DFT results

Calculations on H2O adsorbed on a full inhibitor layer of butanoic acid (bound by nPrCOOH + OH* → C4H7O2* + H2O; 5.0 per nm²) on amorphous HfO₂ with 6.7 OH per 100 Å² of surface (1.19 nm² cell) with transition-state theory on optB88-vdW//r2SCAN+rVV10 (remark: r2SCAN+rVV10 missed its lab check on layers' densities and losses; one patch of a glass that a learned potential made) yield a molecular desorption activation energy from the local Arrhenius slope at 250 °C of 0.69 eV, a log10 k_des (k_des in s⁻¹) for desorption of the intact molecule at 150 °C of 8.4, a log10 k_des (k_des in s⁻¹) for desorption of the intact molecule at 250 °C of 10.0, a log10 k_des (k_des in s⁻¹) for desorption of the intact molecule at 350 °C of 11.0 and a log10 k_des (k_des in s⁻¹) for desorption of the intact molecule at 450 °C of 11.8.

With transition-state theory on r2SCAN+rVV10, we obtain for Mo(CO)6 adsorbed on a full inhibitor layer of (dimethylamino)dimethyl(octyl)silane (bound by SiMe2(nOct)(NMe2) + H* → SiC10H23* + C2H7N; 2.8 per nm²) on amorphous SiO₂ with 4.1 OH per 100 Å² of surface (1.45 nm² cell) (remark: not checked against measurements; one patch of a glass that a learned potential made; the slab has a lower form; with estimated vibrations) a molecular desorption activation energy from the local Arrhenius slope at 250 °C of 0.65 eV, a log10 A (s⁻¹), molecular desorption, 250 °C of 16.4, a log10 k_des (k_des in s⁻¹) for desorption of the intact molecule at 150 °C of 8.7, a log10 k_des (k_des in s⁻¹) for desorption of the intact molecule at 250 °C of 10.2 and a log10 k_des (k_des in s⁻¹) for desorption of the intact molecule at 350 °C of 11.2.

With transition-state theory on optB88-vdW//r2SCAN+rVV10, we obtain for dichlorobis(cyclopentadienyl)hafnium adsorbed on a full inhibitor layer of aniline (bound by aniline → C6H6N* + ½ H2; 2.7 per nm²) on clean tungsten (110) surface (1.48 nm² cell) (remark: not checked against measurements; with estimated vibrations) a molecular desorption activation energy from the local Arrhenius slope at 250 °C of 0.91 eV, a log10 k_des (k_des in s⁻¹) for desorption of the intact molecule at 150 °C of 6.8, a log10 k_des (k_des in s⁻¹) for desorption of the intact molecule at 250 °C of 8.9 and a log10 k_des (k_des in s⁻¹) for desorption of the intact molecule at 350 °C of 10.3.

Calculations on H2 adsorbed on TiN(111), with a full layer of O in the places of the next N, and H on one O in three, carrying the product of O-H* + RuCpEt(CO)2 → O-RuEt(CO)2* + CpH (0.93 nm² cell) with transition-state theory on optB88-vdW//r2SCAN+rVV10 (remark: not checked against measurements; the precursor's own reaction is doubtful) yield a molecular desorption activation energy from the local Arrhenius slope at 250 °C of 0.04 eV, a log10 k_des (k_des in s⁻¹) for desorption of the intact molecule at 150 °C of 12.5, a log10 k_des (k_des in s⁻¹) for desorption of the intact molecule at 250 °C of 12.6, a log10 k_des (k_des in s⁻¹) for desorption of the intact molecule at 350 °C of 12.7 and a log10 k_des (k_des in s⁻¹) for desorption of the intact molecule at 450 °C of 12.7.